Ruddlesden-Popper Sr5Hf4O13, stress-free / LDA (remark: not checked against measurements) / energy of formation from 4 perovskite SrHfO3 plus 1 rock-salt SrO 109.8 meV per formula unit